[r²SCAN ΔSCF on r²SCAN+rVV10 geometries] amorphous Si3N4 with 4.3 NH2 and 4.3 NH per nm², surface N atom (bonded to 2 H and Si, and to Cl of the adsorbate; donating an H bond to N; 0.8 Å below the adsorbate-free surface's top heavy atom) beside intact adsorbed ClF3, coverage 0.86 per nm² (remark: its lab check passed, but had no case like this; one small patch, and a learned potential made the glass; the surface is metastable, as it has a lower form; at best metastable, as a reacted form is lower): N 1s core-level binding energy (CLBE, from the surface's pre-adsorption vacuum level, aligned to one measured peak) = 403.56 eV, N 1s BE shift from the substrate signal = 2.54 eV, initial-state contribution to the N 1s core-level shift relative to the substrate peak = 2.53 eV, ΔBE_final(N 1s) vs. substrate peak = 0.01 eV